- (1 1 0)-oriented Sr$_3$Sn$_2$O$_7$ surface (I4/mmm), outermost layer a half-occupied layer of O, subsurface Sr$_3$Sn$_2$O$_3$, from the bulk band edges: r2SCAN ionization potential 6.40 eV
- AgMnSnS4 (Imma, orthorhombic), (011) face, Ag-terminated, with 3 S beneath, from the bulk band edges: HSE06 ionization potential 6.76 eV
- (0 0 1)-oriented CaLu$_2$O$_4$ surface (Pnma), outermost layer O, subsurface O and Ca, from the bulk band edges: HSE06 ionization potential 6.68 eV
- Ag2In2TeS3 (C2), (001) surface, ending in S over In, from the bulk band edges: r2SCAN+rVV10 ionization potential 5.97 eV
- (0 0 1)-oriented Ca$_5$(AsO$_4$)$_3$F surface (P$\bar{1}$), outermost layer CaF, subsurface As, from the bulk band edges: HSE06 ionization potential 7.35 eV
- (1 0 1)-oriented MgHgCd$_2$Se$_4$ surface (I$\bar{4}$2m), outermost layer a half-occupied layer of Hg, subsurface Se, from the bulk band edges: HSE06 ionization potential 6.66 eV
- C2H3KS3 (P21/c), (100) surface, ending in H over 2 H, C and 2 S, from the bulk band edges: r2SCAN+rVV10 ionization potential 4.93 eV
- (10$\bar{1}$0)-oriented 2H-AgCoO$_2$ surface, outermost layer AgO$_2$, subsurface 2 Co, from the bulk band edges: HSE06 ionization potential 6.50 eV
- (1 0 0)-oriented luzonite-type InGa$_3$P$_4$ surface (P$\bar{4}$3m), outermost layer a half-occupied layer of Ga, subsurface 2 P, from the bulk band edges: r2SCAN ionization potential 5.12 eV
- Rb6HgSe4 (P63mc), (10-10) surface, ending in Rb over 2 Rb, from the bulk band edges: r2SCAN+rVV10 ionization potential 2.98 eV
- (1 1 0)-oriented ZnAl$_2$O$_4$ spinel surface (Fd$\bar{3}$m), outermost layer a half-occupied layer of Al, subsurface O, from the bulk band edges: r2SCAN ionization potential 6.62 eV
- (0 0 1)-oriented Ag$_2$In$_2$Te$_3$S surface (C2), outermost layer Ag, subsurface Te, from the bulk band edges: HSE06 ionization potential 5.47 eV
- (3 1 0)-oriented AgNbO(SeO$_3$)$_2$ surface (Cmcm), outermost layer OSe (out of O$_2$Se), subsurface 2 O, a half-occupied layer of Ag, Se, 2 O, O (out of O$_2$Se) and Nb$_2$O$_2$, from the bulk band edges: r2SCAN+rVV10 ionization potential 5.45 eV
- (1 1 0)-oriented MgZn$_3$Se$_4$ surface (I$\bar{4}$2m), outermost layer Zn$_2$Se$_2$, subsurface MgZnSe$_2$, from the bulk band edges: r2SCAN ionization potential 6.25 eV
- (01$\bar{1}$2)-oriented Ba$_3$Sc$_4$O$_9$ surface (R$\bar{3}$m), outermost layer O, subsurface Ba, from the bulk band edges: r2SCAN ionization potential 4.46 eV
- Ba2Si3O8 (P21/c), (001) surface, ending in O over Ba, 2 O, BaSi, O, 2 O, Si, 2 O, Si, Si, 2 O, Si, 2 O, O, BaSi and O, from the bulk band edges: r2SCAN ionization potential 5.65 eV
- MgNiO3 (R-3), (01-12) surface, ending in O over O and Mg, from the bulk band edges: HSE06 ionization potential 7.66 eV
- (0 0 1)-oriented Ba$_2$GeTe$_2$S$_2$ surface (P2$_1$/m), outermost layer Ba, subsurface Te and 2 S, from the bulk band edges: r2SCAN+rVV10 ionization potential 3.70 eV
- (0 0 1)-oriented Sr$_2$Ru$_3$O$_{10}$ surface (P$\bar{1}$), outermost layer a half-occupied layer of O, subsurface a half-occupied layer of Ru, a half-occupied layer of O and Sr, from the bulk band edges: r2SCAN ionization potential 5.35 eV
- (0 0 1)-oriented YScS$_3$ surface (Pnma), outermost layer 2 S, subsurface S, from the bulk band edges: r2SCAN ionization potential 6.26 eV
- (0 1 2)-oriented CuBSeS surface (I2$_1$2$_1$2$_1$), outermost layer S, subsurface Cu$_2$B$_2$Se$_2$, from the bulk band edges: HSE06 ionization potential 5.83 eV
- (1 0 2)-oriented Cd$_2$TeS surface (I$\bar{4}$2d), outermost layer Cd, subsurface Cd$_2$Te$_2$S$_2$, from the bulk band edges: HSE06 ionization potential 6.03 eV
- (1 1 0)-oriented HgCdS$_2$ surface (Pna2$_1$), outermost layer CdS, subsurface CdS, from the bulk band edges: HSE06 ionization potential 6.26 eV
- (0001)-oriented Ca$_9$Sn$_3$O$_2$ surface (P$\bar{3}$m1), outermost layer Ca$_3$Sn, subsurface O, Ca$_3$Sn and O, from the bulk band edges: r2SCAN ionization potential 3.68 eV
- (1 1 0)-oriented MgSnAsP surface (Cc), outermost layer a half-occupied layer of As, subsurface Mg, from the bulk band edges: r2SCAN+rVV10 ionization potential 4.96 eV
- (1 0 1)-oriented stannite-type CuZn$_2$InSe$_4$ surface, outermost layer a half-occupied layer of Cu, subsurface Se, from the bulk band edges: HSE06 ionization potential 5.85 eV
- (2 1 0)-oriented Mg$_3$ZnTe$_4$ surface (P$\bar{4}$3m), outermost layer a half-occupied layer of MgZn, subsurface Te, from the bulk band edges: HSE06 ionization potential 6.32 eV
- (0 0 1)-oriented Ba$_3$SrS$_4$ surface (P4/mmm), outermost layer BaS, subsurface BaS and SrS, from the bulk band edges: HSE06 ionization potential 4.93 eV
- (1 0 1)-oriented Mg$_2$SnGeP$_4$ surface (I$\bar{4}$), outermost layer a half-occupied layer of P, subsurface Mg, from the bulk band edges: HSE06 ionization potential 5.87 eV
- YCu2O4 (I41/a), (211) surface, ending in O over YO2, from the bulk band edges: HSE06 ionization potential 6.55 eV
- MnOF2 (P21/c), (100) surface, ending in O over O, from the bulk band edges: HSE06 ionization potential 6.82 eV
- (1 0 0)-oriented HgZnS$_2$ surface (Pmc2$_1$), outermost layer HgS, subsurface ZnS, from the bulk band edges: r2SCAN ionization potential 5.78 eV